Simulation summary

Tl2PbZnBr6 (P1)
functional: r2SCAN+rVV10
average QTAIM atomic volume of Tl: 33.3 Å3
average QTAIM atomic volume of Pb: 26.4 Å3
average QTAIM atomic volume of Zn: 13.3 Å3
average QTAIM atomic volume of Br: 39.0 Å3

CoAu2F8 (C2/m)
functional: r2SCAN+U+rVV10
net spin moment: 0.3 μB per atom

Ba2CuGe3 (Fmmm)
functional: r2SCAN meta-GGA
bulk modulus B0: 52 GPa

SrCaPt2Zn (Imm2)
functional: r2SCAN meta-GGA
(ρλ)_max (worst transport axis): 22.7 ×10⁻¹⁶ Ω m²